DFT results

formula & space group & functional & remark & formation energy per atom [eV atom⁻¹] \\
\hline
monoclinic Br4 Na2 Sr1 & C2/m & PBEsol & - & -1.89 \\
MgCu2SiSeTe3 & Cm & PBEsol & - & -0.29 \\
tetragonal Pt2 Y1 Zn1 & I4/mmm & HSE06 & doubtful: it includes the strain energy of another functional's geometry & -1.01 \\
rhombohedral C2 Li1 Lu1 O6 & R$\bar{3}$ & rMS-RPBEl & - & -1.99 \\
rhombohedral As2 Be1 Cs1 K2 Rb1 & R3m & r2SCAN & - & -0.55 \\
orthorhombic Co1 Ge3 Li3 Ni5 & Imm2 & r2SCAN & - & -0.28 \\
cubic Ag1 Sc1 Zn2 & F$\bar{4}$3m & HSE06 & - & -0.27 \\
trigonal Hf1 Te6 Ti1 Zr1 & P3m1 & BEEF-vdW & - & -0.77 \\
orthorhombic Ba1 Ca2 Sn2 Sr1 & Pmn2$_1$ & LDA & - & -0.81 \\
Rb2CsIrO6 & Fm-3m & PBEsol & - & -0.99 \\
hexagonal B1 Si1 Ta2 & P6$_3$/mmc & HSE06 & - & -0.64 \\
tetragonal Cd1 P1 Pt5 & P4/mmm & PBEsol & - & -0.37 \\
rhombohedral S3 Sc1 Y1 & R3c & r2SCAN & - & -2.31 \\
Ti2InAl & P4/mmm & PET-OMat-S (machine-learned potential) & - & -0.29 \\
ScHf2Cu3 & P4/mmm & r²SCAN+SOC & - & -0.15 \\
triclinic Au2 Ba1 S3 Se1 Si1 & P1 & r2SCAN & - & -0.98 \\
PdCuZn2 & P4/mmm & AM05 & - & -0.33 \\
cubic Nb1 O2 Sc6 Ta1 & Fm$\bar{3}$m & MS-PBEl & - & -1.00 \\
monoclinic Ga2 Nb1 O8 Ta1 & P2 & r2SCAN & - & -2.63 \\
MAX-phase V$_2$CGe & - & PBEsol & - & -0.59 \\
monoclinic As1 Ca2 Li1 Na1 P1 & Pm & LAK & doubtful: it includes the strain energy of another functional's geometry & -1.01 \\
trigonal S1 Se3 Ti1 W1 & P3m1 & r²SCAN+rVV10 & - & -0.88 \\
monoclinic In1 P1 S1 & P2$_1$/m & r²SCAN+rVV10 & doubtful: it includes the strain energy of another functional's geometry & -0.44 \\
Y2Pd2CdHgGe4 & C222 & PET-OMat-S (machine-learned potential) & - & -0.48 \\
tetragonal Hg1 Se2 Zn1 & I$\bar{4}$2d & HSE06 & - & -0.59 \\
ZrCu3S4 & P-43m & r2SCAN & - & -0.70 \\
cubic antiperovskite K$_3$OI & - & SevenNet-0 (machine-learned potential) & - & -1.32 \\
trigonal Cd2 Mg1 S6 Zn3 & P3m1 & HSE06 & - & -0.95 \\
rhombohedral magnesium germanium nitride (MgGeN$_2$) & R3m & r2SCAN & doubtful & -0.50 \\
orthorhombic zirconium germanate (ZrGeO$_4$) & Cmmm & vdW-DF-cx & - & -2.58 \\
tetragonal Hg1 Mg2 Te4 Zn1 & I$\bar{4}$2m & PBEsol & - & -0.54 \\
trigonal Mo1 N1 Zr1 & P31m & PBEsol & - & -0.97 \\